First-principles data

When an O atom (bonded to 1 In, 1 Ga and 1 Zn; 3.27 Å from the defect) at an O vacancy (charge +2; the missing O was bonded to 1 In and 2 Ga; nearest metals In at 2.0 Å, Ga at 2.7 Å, Ga at 3.0 Å, Ga at 3.2 Å and Ga at 3.7 Å) in amorphous InGaZnO4 of low density (4.75 g/cm³) is calculated with LAK on r2SCAN geometries (remark: such values missed their lab check; a learned potential made the glass; includes a lasting rearrangement of the glass), the ¹⁷O quadrupolar coupling constant C_Q is 4.75 MHz.
When an O atom (bonded to 2 In and 2 Zn; 3.24 Å from the defect) at an O vacancy holding one H (charge -1; as H on metal; the missing O was bonded to 2 In and 2 Zn; nearest metals In at 2.1 Å, Zn at 2.2 Å, Zn at 2.3 Å, In at 2.4 Å and In at 2.8 Å) in amorphous multicomponent oxide with In, Ga and Zn cations in a mole ratio of 4:2:3 is calculated with LAK on r2SCAN geometries (remark: such values missed their lab check; a learned potential made the glass; it may ionize in a larger cell; metals trap two of the electrons, and in HSE06 such forms are almost never as stable as charge +1), the ¹⁷O quadrupolar coupling constant C_Q is -1.48 MHz.
We ran r2SCAN with semicore states on an O atom (bonded to 1 Ga and 3 Zn at 1.85 to 2.07 Å) in amorphous multicomponent oxide with In, Ga and Zn cations in a mole ratio of 1:1:4 (no defects, quench #1) (remark: such values missed their lab check; a learned potential made the glass) and found that its ¹⁷O quadrupolar coupling constant C_Q is -2.43 MHz.
We ran HSE06 on r2SCAN geometries on an O atom (bonded to 3 In and 1 Ga; 2.48 Å from the defect) at an O vacancy holding two H (charge +2; as one H on metal and a hydroxyl; the missing O was bonded to 3 In; nearest metals In at 1.9 Å, In at 2.1 Å, In at 2.3 Å, In at 3.1 Å and Ga at 3.3 Å) in amorphous multicomponent oxide with In, Ga and Zn cations in a mole ratio of 2:1:1 (remark: such values missed their lab check; a learned potential made the glass; the sign means little, as η is near 1) and found that its ¹⁷O quadrupolar coupling constant C_Q is 1.72 MHz.
We ran DFT-r2SCAN on an O atom (bonded to 4 In at 2.15 to 2.37 Å) in amorphous-phase In$_2$O$_3$ (no defects, quench #2) (remark: such values missed their lab check; a learned potential made the glass) and found that its ¹⁷O quadrupolar coupling constant C_Q is -1.34 MHz and its electric field gradient asymmetry parameter is 0.27.
When an O atom (bonded to 3 Ga at 1.86 to 2.02 Å) in amorphous Ga2O3 (defect-free, quenched sample 1) is calculated with LAK on r2SCAN geometries (remark: such values missed their lab check; a learned potential made the glass), the ¹⁷O quadrupolar coupling constant C_Q is 4.08 MHz.
We ran DFT-r2SCAN on an O atom (bonded to 3 In; 3.54 Å from the defect) at interstitial H (charge -1; as H on metal; nearest metals In at 2.0 Å, In at 2.0 Å, In at 2.7 Å, In at 3.1 Å and In at 3.2 Å) in a-InZnO (In:Zn = 5:1) (remark: such values missed their lab check; a learned potential made the glass; usually not the lowest form at this charge; includes a lasting rearrangement of the glass) and found that its ¹⁷O quadrupolar coupling constant C_Q is 5.21 MHz and its electric field gradient asymmetry parameter is 0.24.
We ran r2SCAN with semicore states on an O atom (bonded to 1 In, 1 Ga and 1 Zn at 1.87 to 2.13 Å) in amorphous multicomponent oxide with In, Ga and Zn cations in a mole ratio of 3:1:2 (no defects, quench #5) (remark: such values missed their lab check; a learned potential made the glass) and found that its ¹⁷O quadrupolar coupling constant C_Q is 3.49 MHz.
When an O atom (bonded to 2 In and 1 Ga; 3.99 Å from the defect) at an O vacancy (charge 0; the missing O was bonded to 1 In and 2 Ga; nearest metals In at 1.6 Å, Ga at 1.7 Å, Ga at 2.9 Å, In at 3.1 Å and Zn at 3.4 Å) in amorphous multicomponent oxide with In, Ga and Zn cations in a mole ratio of 1:2:1 is calculated with HSE06 on r2SCAN geometries (remark: such values missed their lab check; a learned potential made the glass; includes a lasting rearrangement of the glass; the sign means little, as η is near 1), the ¹⁷O quadrupolar coupling constant C_Q is 5.57 MHz.
When an O atom (bonded to 2 In and 2 Zn at 1.99 to 2.24 Å) in a-InZnO (In:Zn = 1:2) (no defects, quench #2) is calculated with HSE06 on r2SCAN geometries (remark: such values missed their lab check; a learned potential made the glass), the ¹⁷O quadrupolar coupling constant C_Q is 2.56 MHz.
We ran LAK on r2SCAN geometries on an O atom (bonded to 1 In, 1 Ga and 2 Zn; 3.30 Å from the defect) at an O vacancy holding one H (charge -1; as H on metal; the missing O was bonded to 2 In, 1 Ga and 1 Zn; nearest metals In at 1.8 Å, In at 1.9 Å, In at 2.7 Å, In at 3.3 Å and Ga at 3.6 Å) in amorphous multicomponent oxide with In, Ga and Zn cations in a mole ratio of 5:1:3 (remark: such values missed their lab check; a learned potential made the glass; it may ionize in a larger cell; metals trap two of the electrons, and in HSE06 such forms are almost never as stable as charge +1) and found that its ¹⁷O quadrupolar coupling constant C_Q is 2.23 MHz.
When an O atom (bonded to 4 In at 2.17 to 2.31 Å) in amorphous In-Ga oxide (In:Ga = 1:1) (defect-free, quenched sample 4) is calculated with LAK on r2SCAN geometries (remark: such values missed their lab check; a learned potential made the glass), the ¹⁷O quadrupolar coupling constant C_Q is -1.57 MHz.
When an O atom (bonded to 4 Zn at 1.91 to 2.13 Å) in amorphous In-Zn oxide (In:Zn = 1:5) (defect-free, quenched sample 2) is calculated with LAK on r2SCAN geometries (remark: such values missed their lab check; a learned potential made the glass), the ¹⁷O quadrupolar coupling constant C_Q is 2.70 MHz.
We ran HSE06 on r2SCAN geometries on an O atom (neighbours In at 2.09 Å (which has 4 O), In at 2.12 Å (5 O), In at 2.19 Å (6 O), Zn at 2.30 Å (5 O); 2.5 Å from the defect) at interstitial H (charge -1; as H on metal; nearest metals In at 2.0 Å, In at 2.0 Å, Zn at 2.8 Å, In at 2.9 Å and In at 3.8 Å) in a-InZnO (In:Zn = 1:1) (remark: such values missed their lab check; a learned potential made the glass; usually not the lowest form at this charge) and found that its ¹⁷O quadrupolar coupling constant C_Q is 3.50 MHz and its electric field gradient asymmetry parameter is 0.25.
When an O atom (bonded to 4 In; 3.11 Å from the defect) at interstitial H (charge -1; as a hydroxyl; nearest metals Ga at 2.4 Å, In at 2.6 Å, In at 2.7 Å, In at 2.8 Å and In at 3.2 Å) in amorphous multicomponent oxide with In, Ga and Zn cations in a mole ratio of 4:1:1 is calculated with LAK on r2SCAN geometries (remark: such values missed their lab check; a learned potential made the glass; metals trap two of the electrons, and in HSE06 such forms are almost never as stable as charge +1; includes a lasting rearrangement of the glass), the ¹⁷O quadrupolar coupling constant C_Q is 2.47 MHz.
We ran DFT-r2SCAN on an O atom (neighbours In at 2.00 Å (which has 6 O), In at 2.10 Å (6 O), In at 2.10 Å (5 O); 3.4 Å from the defect) at an O vacancy (charge 0; the missing O was bonded to 2 In and 2 Zn; nearest metals Zn at 1.6 Å, In at 1.7 Å, In at 2.4 Å, Zn at 2.4 Å and Zn at 3.7 Å) in amorphous multicomponent oxide with In, Ga and Zn cations in a mole ratio of 2:1:3 (remark: such values missed their lab check; a learned potential made the glass) and found that its ¹⁷O quadrupolar coupling constant C_Q is 5.03 MHz and its electric field gradient asymmetry parameter is 0.35.
When an O atom (bonded to 1 Ga and 2 Zn at 1.84 to 1.96 Å) in amorphous Ga-Zn oxide (Ga:Zn = 1:5) (defect-free, quenched sample 1) is calculated with r2SCAN with semicore states (remark: such values missed their lab check; a learned potential made the glass; the sign means little, as η is near 1), the ¹⁷O quadrupolar coupling constant C_Q is -3.96 MHz.
We ran HSE06 on r2SCAN geometries on an O atom (bonded to 1 Ga and 2 Zn at 1.81 to 1.95 Å) (the lower in coupling of 2 such) in a-GaZnO (Ga:Zn = 1:2) (no defects, quench #1) (remark: such values missed their lab check; a learned potential made the glass; the sign means little, as η is near 1) and found that its ¹⁷O quadrupolar coupling constant C_Q is 4.28 MHz.
We ran HSE06 on r2SCAN geometries on an O atom (bonded to 2 In, 1 Ga and 1 Zn; 2.22 Å from the defect) at an O vacancy holding one H (charge -1; as H on metal; the missing O was bonded to 2 In and 2 Zn; nearest metals Ga at 1.6 Å, In at 1.6 Å, Zn at 2.1 Å, Ga at 3.2 Å and Zn at 3.4 Å) in amorphous multicomponent oxide with In, Ga and Zn cations in a mole ratio of 3:1:1 (remark: such values missed their lab check; a learned potential made the glass; it may ionize in a larger cell; metals trap two of the electrons, and in HSE06 such forms are almost never as stable as charge +1) and found that its ¹⁷O quadrupolar coupling constant C_Q is 2.72 MHz.
We ran LAK on r2SCAN geometries on an O atom (bonded to 2 In and 2 Zn at 1.97 to 2.29 Å) in amorphous multicomponent oxide with In, Ga and Zn cations in a mole ratio of 2:1:2 (no defects, quench #4) (remark: such values missed their lab check; a learned potential made the glass) and found that its ¹⁷O quadrupolar coupling constant C_Q is 2.21 MHz.
We ran r2SCAN with semicore states on an O atom (bonded to 1 In and 2 Ga at 1.87 to 2.15 Å) in amorphous multicomponent oxide with In, Ga and Zn cations in a mole ratio of 1:4:1 (no defects, quench #2) (remark: such values missed their lab check; a learned potential made the glass) and found that its ¹⁷O quadrupolar coupling constant C_Q is 5.52 MHz.
When an O atom (bonded to 2 Ga at 1.84 to 1.89 Å) in a-GaZnO (Ga:Zn = 2:1) (no defects, quench #2) is calculated with LAK on r2SCAN geometries (remark: such values missed their lab check; a learned potential made the glass), the ¹⁷O quadrupolar coupling constant C_Q is 4.31 MHz.
When an O atom (bonded to 2 In and 1 Ga; 3.13 Å from the defect) at an O vacancy (charge +2; the missing O was bonded to 2 In and 1 Ga; nearest metals In at 2.1 Å, Ga at 2.4 Å, In at 2.8 Å, In at 3.1 Å and In at 3.5 Å) in a-InGaO (In:Ga = 3:1) is calculated with DFT-r2SCAN (remark: such values missed their lab check; a learned potential made the glass; includes a lasting rearrangement of the glass), the ¹⁷O quadrupolar coupling constant C_Q is 4.44 MHz and the electric field gradient asymmetry parameter is 0.61.
We ran HSE06 on r2SCAN geometries on an O atom (bonded to 2 Ga and 1 Zn at 1.79 to 2.06 Å) in amorphous multicomponent oxide with In, Ga and Zn cations in a mole ratio of 3:2:1 (no defects, quench #2) (remark: such values missed their lab check; a learned potential made the glass) and found that its ¹⁷O quadrupolar coupling constant C_Q is 4.19 MHz.